Calculated properties

| Crystal | Theory | Remark | φ_Bn [eV] | φ_Bp [eV] |
|---|---|---|---|---|
| Pnma Ni2Si(100) on Pnma Sb2Se3(101) | r2SCAN+rVV10 with HSE06 band edges | this method failed a lab check: a barrier's change between two metals on one substrate | 0.552 | 0.789 |
| Fm-3m Rb2SnCl6(111) with a Fm-3m Ag(100) overlayer, lattice match 4 | r2SCAN+rVV10 with HSE06 band edges | this method failed a lab check: a barrier's change between two metals on one substrate | 0.322 | 3.45 |